Calculated properties

InSbTeSe2, sheet by PET-OMat-S (machine-learned potential) => ΔEf -0.32 eV/atom
MgZnSSe (P3m1) by MACE-MPA-0+D3(BJ) (machine-learned potential) => ΔEf -1.02 eV/atom
ordered Ga0.6Al0.4As (Imm2) by LDA (remark: doubtful: it includes the strain energy of another functional's geometry) => ΔEf -0.37 eV/atom
MgCdZn2S4 (R3m) by PBE+D3 (remark: doubtful: it includes the strain energy of another functional's geometry) => ΔEf -0.98 eV/atom
As2FeKNi (I-4m2) by PBE => ΔEf -0.36 eV/atom
BiSbSc2Se2Te4 (Pm) by PBE => ΔEf -0.74 eV/atom
HfO12Si3Zr2 (P2) by SevenNet-0 (machine-learned potential) => ΔEf -3.01 eV/atom
NbMoS4 (Cm), sheet, 1 layer by SevenNet-0 (machine-learned potential) (remark: doubtful: it includes the strain energy of another functional's geometry) => ΔEf -0.95 eV/atom
AsGa3N2 (I-4m2) by PBE => ΔEf -0.16 eV/atom
ordered Si0.5Ge0.5O2 (P63mc) by PBEsol+D3(BJ) (remark: doubtful: it includes the strain energy of another functional's geometry) => ΔEf -1.94 eV/atom
ordered WS1.5Se0.5 (Cm) by PBE+D3(BJ) => ΔEf -0.85 eV/atom
Cs2PbO3 (Cmcm) by SevenNet-0 (machine-learned potential) => ΔEf -1.23 eV/atom
BaPb2Ti3O9 (P3m1) by revPBE => ΔEf -2.50 eV/atom
CoCu (P-6m2) by PBE => ΔEf 0.15 eV/atom
PtAg3Cu4 (R3m) by PET-OMat-S (machine-learned potential) => ΔEf 0.04 eV/atom
Fe3Ge6HfMn3 (P2) by r2SCAN (remark: doubtful: it includes the strain energy of another functional's geometry) => ΔEf -0.20 eV/atom